Simulation summary

When Ga$_{2}$TeS (space group P3m1) (ordering with P3m1 symmetry, 17% of pairs unlike) is calculated with HSE06+D3, the energy difference ΔE with respect to the P63mc ordered configuration is -0.397 meV/atom. When GaAl$_{2}$Sb$_{3}$ (space group P3m1) (ordering with P3m1 symmetry, 17% of pairs unlike) is calculated with PBEsol, the energy difference ΔE with respect to the P63mc ordered configuration is -0.777 meV/atom.